Simulation summary

| Crystal | Space group | Case | Theory | Remark | Surface energy [J m-2] |
|---|---|---|---|---|---|
| GeO2 | I41/amd | (001) surface, 6.8 Å film | rigid-ion Morse (force field) | - | 1.6 |
| HCdOCl (11-20) | #186 | film 7.3 angstroms in thickness | LDA | doubtful: it includes the strain energy of another functional's geometry | 0.6 |
| MoSi2-type Al2Fe (110) | - | film 10.5 angstroms in thickness | PBEsol | doubtful | 2.1 |
| TaN | P-62m | (10-10) surface, 12.0 Å film | PBE | doubtful: it includes the strain energy of another functional's geometry | 2.8 |